First-principles data

DFT-HSE06 gives Ca on Ga's site next to interstitial F in wurtzite GaN (P63mc) (charge -1, spin 1/2, about C1 symmetry, nucleus: Ga with 4 N at 1.89 to 1.94 Å, 1.89 Å from the atom with the most spin) (remark: the isotropic part lacks core polarization) a gallium-69 contact hyperfine constant of -123 MHz and a ⁶⁹Ga anisotropic hyperfine parameter b (A∥ = a + 2b) of 5.31 MHz.